Calculated properties

| Compound | Space group | Case | Method | Mean nearest-neighbour (NN) spacing [Å] | Thickness t measured between outermost atomic centres [Å] | Average interlayer spacing [Å] |
|---|---|---|---|---|---|---|
| HfZrS4 | C2/m | sheet, 2 layers | PBE+D3(BJ) | 2.545 | 8.687 | 5.766 |